Formula, Symmetry, Theory, Compression modulus [GPa]
Ag₄Sn₂SeS₃Te₂, "P1, #1", SevenNet-0+D3(BJ) (machine-learned potential), 49
Hf₄CuGaC₂, "P6̄m2, #187", SevenNet-0 (machine-learned potential), 128
TiGe₃Te₈, "P2, #3", DFT-PBEsol, 42
K2GaYO4, P2/m, MACE-MPA-0 (machine-learned potential), 83
CrNi₅, "P6̄2m, #189", MEAM (force field), 186
V₄InC₂As, "P6̄m2, #187", DFT-PBEsol, 189
TiMo₂SiC₄, "P3m1, #156", DFT-HSE06, 216
Hf₃V₂In, "Cmmm, #65", MACE-MPA-0 (machine-learned potential), 101
CdSbBr, P21/m, optB88-vdW, 21
CoPtBr6, R-3, DFT-PBEsol, 36
RuPdNi₂Si₈, "P4/mmm, #123", DFT-HSE06, 168
MgCd₄S₂Se₃, "R3m, #160", PET-OMAD-S+D3(BJ) (machine-learned potential), 58
Cu2HgGeS2Se2, C2, PET-OMat-S+D3(BJ) (machine-learned potential), 68
SrCu4Ag, F-43m, PET-MAD-S 1.6 (machine-learned potential), 73
TaMoNiPt, "Pmmm, #47", DFT-PBEsol, 264
KLu2FeO6, R-3, DFT-r2SCAN, 86
FeCo₄Ge₃, "P4/mmm, #123", MACE-MPA-0 (machine-learned potential), 182
Zn₅S₃SeTe, "R3m, #160", MACE-MPA-0 (machine-learned potential), 57
NaRhTe₂, "R3̄m, #166", HISS, 48
MgCdHgS3, Cm, PET-MAD-S 1.6+D3(BJ) (machine-learned potential), 60
CsLi₂SeCl, "I4mm, #107", vdW-DF2, 22
ScBiAs2O8, Pnc2, SevenNet-0 (machine-learned potential), 124
CdTl₄P₄S, "R3m, #160", DFT-PBEsol, 55
SrZn₂GaSn, "Imm2, #44", DFT-PBEsol, 56